At the DFT (r2SCAN) level, Mg6Pd2Cu [No. 164] shows a formation energy of -0.34 eV/atom. According to DFT (r2SCAN), the (100) surface of Ta5Mo4 [I4/mmm] (19.3 Å film) has a density of states within about 0.2 eV of the Fermi level of 0.757 states/eV per atom.